Sr3MoO6 (strontium molybdenum oxide) (C2/m), at 20 gigapascals by CAM-B3LYP => calculated lowest direct bandgap 7.330 eV, median optical excitation energy 13.43 eV
Ba2ZnBi2 (Ibam), -1.2% uniaxial strain along [010] by PBEsol+D3 => calculated lowest direct bandgap 0.476 eV
delafossite CuLaO2, -3% (11-20) biaxial strain by HSE06 hybrid DFT => calculated lowest direct bandgap 3.825 eV, ΔE vs. the undeformed cell 21.01 meV/atom, average in-plane stress (σxx + σyy)/2 (tensile > 0) -6.327 GPa
SrZrTi2O7 (strontium zirconium titanium oxide) (C2), same cell size and shape as CaZrTi2O7 by optB88-vdW => calculated lowest direct bandgap 3.836 eV
Si3CSe8 (C2) by HSE06 hybrid DFT => calculated lowest direct bandgap 2.693 eV, hole eff. mass (directional harmonic avg.) 1.127 m0
Kr (Fm-3m) by optB88-vdW => calculated lowest direct bandgap 7.050 eV; vs expt.: Kr (solid, Fm-3m): band gap = 11.7 eV (20 K, optical absorption)
GaSe2 (gallium selenide) (P1), uniaxial strain ε = +1.6% along [100] by TASK => calculated lowest direct bandgap 1.539 eV
Si3GeC4 (Amm2), at 6 GPa by r2SCAN meta-GGA => calculated lowest direct bandgap 2.995 eV
F (Cmce), at 6 GPa by DFT-LDA => calculated lowest direct bandgap 2.742 eV
As2S3 (Pnma), same cell size and shape as Sb2S3 by PBE0 => calculated lowest direct bandgap 2.080 eV; vs expt.: unstrained As2S3 (phase not stated): smallest direct gap = 2.9 eV (single crystal, 10 K, strong direct-transition edge, optical absorption)
C6H8O5 (P2/c), at 1 GPa by RS-DDH => calculated lowest direct bandgap 5.739 eV
rock salt CdS (Fm-3m) by GW (G₀W₀@PBE) => calculated lowest direct bandgap 2.624 eV; vs expt.: CdS (greenockite, P63mc): band gap = 2.4 eV